At the PBEsol+SOC level, tetragonal TaZrC₂ (space group P4/mmm) (SL with (m, n) = (1, 1)) shows a volume of 11.7 Å³/atom.

According to DFT-PBEsol, rock-salt yttrium monosulfide (ε_[110] = +2%, uniaxial) has a density of states within about 0.2 eV of the Fermi level of 0.434 states/eV per atom, a mean Fermi velocity of 8.942 10⁵ m/s, a Drude plasma energy (mean over directions) of 6.904 eV, a resistivity times mean free path, ρλ (mean over directions) of 9.908 10⁻¹⁶ Ω m², an energy relative to the unstrained cell of 1.703 meV/atom and a uniaxial stress, positive in tension of 1.548 GPa.

At the PBE+D3(BJ) level, 2H-SnS2 (space group P-3m1) (-3% biaxial strain in the (0001) plane, other dimensions held) shows a hole mass (harmonic mean over directions) of 0.511 m_e, an energy relative to the unstrained cell of 22.76 meV/atom and a mean in-plane stress, positive in tension of -5.551 GPa.

At the DFT-PBEsol level, trigonal LaYO₃ (lanthanum yttrium oxide) (space group P3m1) (P = 1.5 GPa) shows a volume of 14.5 Å³/atom.